Within HSE06, In7Pb5 [Pmm2] is found to have a calculated bandgap energy of 0.00 eV.